First-principles data

amorphous In-Ga-Zn oxide (In:Ga:Zn = 1:3:6), Zn atom (bonded to 4 O at 1.87 to 2.08 Å), defect-free, quenched sample 1 by r2SCAN (remark: such values missed their lab check; a learned potential made the glass; the sign means little, as η is near 1) => quadrupole coupling C_Q of ⁶⁷Zn 24.7 MHz, field-gradient asymmetry η 0.94
anosovite-type Ta3N5, silicon-on-tantalum substitution (Si_Ta), Wyckoff position 8f, coordinated by 6 N at 2.09 Å on average by r2SCAN with HSE06 band edges (remark: this method missed its lab check) => transition level above valence band (+3/-1) 0.97 eV, transition level below conduction band (+3/-1) 1.30 eV
Cu2O(100) with a bridging OH density of 5.6 nm⁻², as a model of the native oxide on Cu, reaction OH* + BuPO3H2 → O2P(OH)Bu* + H2O (BuPO3H2 = butylphosphonic acid), lateral cell area: 1.43 nm² by rev-vdW-DF2//r2SCAN+rVV10 (remark: r2SCAN+rVV10 missed its lab check on barriers) => activation barrier (from the adsorbed state) 0.49 eV, transition-state energy (relative to the separated reactants) -0.89 eV
(0001)-oriented α-quartz (SiO2) with 9.7 × 10¹⁴ geminal surface hydroxyls per cm², etch step (*O)2SiF2 + H2(g) → (*O)SiHF2 + *OH (H2 breaking the Si-O back bond), periodic slab with a lateral area of 1.44 nm² by r2SCAN+rVV10 (remark: this method missed its lab check on barriers; a higher saddle may lie on the way; a lower path may exist) => activation barrier (from the adsorbed state) 2.49 eV, transition-state energy (relative to the separated reactants) 2.41 eV, reverse barrier 1.40 eV
Ru(0001) (clean surface), tetrakis(dimethylamido)hafnium adsorbed on a full inhibitor layer of iodoethane (bound by EtI → C2H4* + I* + ½ H2; 2.5 per nm²), less one molecule per cell,, at a gas pressure of 10 Pa, in a 1.57 nm² simulation cell by transition-state theory on rev-vdW-DF2//r2SCAN+rVV10 (remark: not checked against measurements; the inhibitors move aside, over an unknown barrier; with estimated vibrations) => log10 of the equilibrium fractional coverage by the intact molecule, ignoring reactions (250 °C) -12.0
a 2-atom Au cluster on bare GaN(10-10), unreacted with the surface by HSE06+D3(BJ)//r2SCAN+rVV10 (remark: the same calculation in r2SCAN+rVV10 missed its lab check) => energy of the heaped or upright form less the flat-lying form 0.72 eV
gaseous SiBr2I, name: dibromoiodosilyl radical by ωB97M-V without VV10//ωB97X-D3(BJ) => dipole moment 0.48 D
layered hexagonal (held flat) Al0.67Sc0.33N with compensating vacancies on 4.17% of the cation sites and compensating vacancies on 4.17% of the N sites, no applied stress, one SQS realization with cell contents Al30Sc16N46 by r2SCAN+rVV10 (remark: not checked against measurements) => energy relative to the wurtzite phase 48.3 meV per formula unit
single Al atom on unsupported 1H-phase MoTe2 monolayer with one substitutional O at an upper-face Te site by RPBE on r2SCAN+rVV10 geometries (remark: not checked against measurements) => barrier to pass through the sheet from where it lands (from above) 2.27 eV, barrier to pass through the sheet from where it lands (from below) 1.45 eV
single Mo atom on unsupported 1H-phase WS2 monolayer with one substitutional O at an upper-face S site by RPBE on r2SCAN+rVV10 geometries (remark: the same calculation in r2SCAN+rVV10 missed its lab check) => energy relative to the free atom (at the transition state for passing through) 3.01 eV, energy relative to an adatom on the pristine sheet (at the transition state for passing through) 3.33 eV
gaseous CF3SO3H, name: trifluoromethanesulfonic acid by ωB97M-V//ωB97X-D3(BJ) (remark: not checked against measurements) => adiabatic electron affinity (the anion is in loosely held pieces) 1.68 eV, anion vertical detachment energy (the anion is in loosely held pieces) 5.20 eV
ScCu4In (space group F-43m), r2SCAN structure by LAK => product ρλ of resistivity and mean free path (constant mean free path) 112 ×10⁻¹⁶ Ω m²
Si–Si cleavage through HF-assisted water attack on Si(SiH3)(OH)2-SiH3 (a molecular model of silicon) in aqueous solution, explicit solvation by 3 extra waters, 1 molar etchant, direct channel, not via an adduct by ωB97M-V/SMD//B3LYP-D4 (remark: this method missed its lab check) => Gibbs energy of the reactant complex relative to the separated reactants (25 °C) 25.2 kJ/mol, Gibbs energy of the first transition state relative to the separated reactants (Si-O forms, Si-Si breaks and H transfer, 25 °C) 99.2 kJ/mol, Gibbs energy of the intermediate relative to the separated reactants (with the bond broken and a new group on the center, 25 °C) 93.9 kJ/mol, Gibbs energy of the second transition state relative to the separated reactants (2 H transfers, 25 °C) 95.0 kJ/mol, Gibbs energy of the product complex relative to the separated reactants (25 °C) -88.5 kJ/mol
hydrogen-terminated silicon (110) surface with one H atom on each topmost Si, PH3 adsorbed, lateral cell area: 1.25 nm² by transition-state theory on ωB97M-V//r2SCAN+rVV10 (remark: not checked against measurements) => log10 of the rate constant of molecular desorption in s⁻¹ (150 °C) 12.5, log10 of the rate constant of molecular desorption in s⁻¹ (250 °C) 12.7, log10 of the rate constant of molecular desorption in s⁻¹ (350 °C) 12.8, log10 of the rate constant of molecular desorption in s⁻¹ (450 °C) 12.9
Ge(111) surface with each topmost Ge atom bonded to one H atom, etch step (*Ge)3GeH + H2(g) → (*Ge)2GeH2 + *GeH (H2 breaking the Ge-Ge back bond), periodic slab with a lateral area of 1.25 nm² by r2SCAN+rVV10 (remark: its k-points omit Γ, so the gap may be too wide) => highest occupied level of the slab (before the step, relative to vacuum) -4.69 eV, lowest unoccupied level of the slab (before the step, relative to vacuum) -3.21 eV
fcc Rh Σ3(111)[1-10] symmetric tilt GB (coherent twin) with F solute, substitutional (Rh replaced), solute loading 3.2 atoms per nm² by LAK + Landauer transport (remark: the same calculation in r2SCAN missed its lab check on pure metals' clean boundaries; may not be converged) => specific resistance added to the clean boundary's 0.225 fΩ m², specific resistance 0.292 fΩ m², mean electron reflection probability 39.5 %, Landauer conductance per area 1.352 ×10¹⁵ S/m²